First-principles data

1. Ni₃ZnGaAl (#156): r2SCAN mean atomic volume 11.7 Å3/atom